Compound & Case & Theory & Remark & Solute-to-nearest-Co distance for the P solute [Å] & Solute-to-nearest-Si distance for the P solute [Å] & net Bader charge of the P solute [e] & Phosphorus solute atomic volume from Voronoi analysis [Å³] \\
\hline
P-for-Co substitution at the B20 CoSi(001)//O-terminated α-quartz SiO$_2$(0001) coincidence interface & lowest-energy site, one solute atom per 1.54 nm², 8:7 surface unit cell match, twist angle 0°, SiO$_2$ strain 2.9% and 1.8% & r2SCAN & an idealized interface, with no sites tried inside the SiO2; the partner has distorted; the host has moments that may be an artifact; the interface was relaxed in a higher electronic state & 2.13 & 2.20 & -0.83 & 14.4 \\